We ran r2SCAN on AlGaHfMoO$_{8}$ (Cm, No. 8) and found that its minimum first-shell distance around Mo is 1.766 Å and its maximum distance from Mo to its first-shell neighbors is 2.167 Å.

When Nb2WMoO8 (C2/m) is calculated with PBE, the minimum first-shell distance around Mo is 1.999 Å and the maximum distance from Mo to its first-shell neighbors is 2.076 Å.

We ran rev-vdW-DF2 on MoPtS$_{4}$ (P2/m, No. 10) and found that its minimum first-shell distance around Mo is 2.406 Å and its maximum distance from Mo to its first-shell neighbors is 2.436 Å.

We ran PBE on Mo$_{2}$S$_{3}$ (P2$_{1}$/m, No. 11) and found that its minimum first-shell distance around Mo is 2.334 Å and its maximum distance from Mo to its first-shell neighbors is 2.837 Å.

We ran PBEsol on HfMo$_{2}$N$_{3}$ (C2/m, No. 12) and found that its minimum first-shell distance around Mo is 2.155 Å and its maximum distance from Mo to its first-shell neighbors is 2.229 Å.

When HfMo$_{3}$N$_{4}$ (P2/m, No. 10) is calculated with PBE, the minimum first-shell distance around Mo is 2.175 Å and the maximum distance from Mo to its first-shell neighbors is 2.220 Å.

We ran r²SCAN+D3(BJ) on ordered MoSe$_{0.75}$S$_{1.25}$ (Cm, No. 8) and found that its minimum first-shell distance around Mo is 2.393 Å and its maximum distance from Mo to its first-shell neighbors is 2.530 Å.

When Mo$_{4}$Si$_{8}$Ti$_{3}$Zr (C2, No. 5) is calculated with PBEsol, the minimum first-shell distance around Mo is 2.529 Å and the maximum distance from Mo to its first-shell neighbors is 2.980 Å.

We ran PBE+D3(BJ) on Mo$_{2}$Se$_{8}$TaW (Cm, No. 8) and found that its minimum first-shell distance around Mo is 2.536 Å and its maximum distance from Mo to its first-shell neighbors is 2.546 Å.

We ran PBE+D3(BJ) on MoSe$_{4}$Te$_{4}$W$_{3}$ (Cm, No. 8) and found that its minimum first-shell distance around Mo is 2.541 Å and its maximum distance from Mo to its first-shell neighbors is 2.702 Å.

We ran PBE+D3(BJ) on MoSeTe$_{3}$W (Pm, No. 6) and found that its minimum first-shell distance around Mo is 2.619 Å and its maximum distance from Mo to its first-shell neighbors is 2.951 Å.

We ran rev-vdW-DF2 on ordered W$_{0.5}$Mo$_{0.5}$O$_{3}$ (P2$_{1}$/m, No. 11) and found that its minimum first-shell distance around Mo is 1.683 Å and its maximum distance from Mo to its first-shell neighbors is 2.100 Å.

When WMoGeSi3 (Cm) is calculated with PBEsol, the minimum first-shell distance around Mo is 2.607 Å and the maximum distance from Mo to its first-shell neighbors is 2.666 Å.